First-principles data

Task: estimate the r2SCAN result for the potassium ruthenium fluoride KRuF$_{6}$ (R$\bar{3}$m).
Answer: bulk modulus 22 GPa

Q: What does r2SCAN+rVV10 give for the rubidium bromide RbBr$_{3}$ (Pnma)?
A: The bulk modulus is 14 GPa.